Calculated properties

| compound | case | functional | remark | vacuum level on the side the polarization points toward minus that on the opposite side [eV] | ionization energy shift with respect to the bare film (referenced to the bulk band edge, average of both faces) [eV] |
|---|---|---|---|---|---|
| unsupported (111) nanosheet comprising 5 cationic layers of orthorhombic Pca21-ZrO₂ | P ∥ c, 6 H₂O(ads) per face, 46 Å² cell | r2SCAN+rVV10 | not checked against measurements; some molecules are loosely bound and turn easily; sensitive to the arrangement of H | -2.75 | -0.99 |